First-principles data

r2SCAN+rVV10 gives antimony-selenium glass (22 at.% Sb and 78 at.% Se) a high-frequency dielectric constant of 8.85 and a static relative permittivity of 14.7.

r2SCAN+rVV10 gives antimony-selenium glass (31 at.% Sb and 69 at.% Se) a high-frequency dielectric constant of 9.52 and a static relative permittivity of 19.1.

r2SCAN+rVV10 gives amorphous Sb29S38Se33 a high-frequency dielectric constant of 7.68 and a static relative permittivity of 16.5.